Calculated properties

When CaCu5(11-21) in No. 191 is calculated with r2SCAN meta-GGA, the surface energy γ is 1.3 J m-2.
We ran r2SCAN+rVV10 on BaInAs(011) in No. 62 and found that its surface energy γ is 0.7 J m-2.
When Zr2N(111) in No. 136 is calculated with r2SCAN meta-GGA, the surface energy γ is 2.0 J m-2.
We ran r2SCAN+rVV10 on PbAl2Br8(310) in No. 12 (remark: perhaps lowered by a distortion) and found that its surface energy γ is 0.1 J m-2.
When Hf5O2(22-1) in No. 15 is calculated with r2SCAN meta-GGA, the surface energy γ is 1.9 J m-2.
We ran r2SCAN meta-GGA on the (116) surface of SrNi2P2 in Immm (no spin) and found that its surface energy γ is 0.9 J m-2.
We ran r2SCAN+rVV10 on HoRh3Ge7(10-14) in No. 167 and found that its surface energy γ is 1.6 J m-2.
We ran r2SCAN meta-GGA on NbSi(111) in No. 63 and found that its surface energy γ is 1.4 J m-2.